DFT results

Crystal	Space group	Functional	Remark	Excess enthalpy over a mechanical mixture of C2/m VMoNi<sub>4</sub> and C2/m VMoCo<sub>4</sub> [meV atom⁻¹]
monoclinic Co2 Mo1 Ni2 V1	No. 5	PBE+D2	doubtful: it includes the strain energy of another functional's geometry	10.55